Q: What does SCAN give for tetragonal lanthanum silicide La₅Si₃ [No. 140]?
A: The spin moment at the La site is 0.39 Bohr magnetons.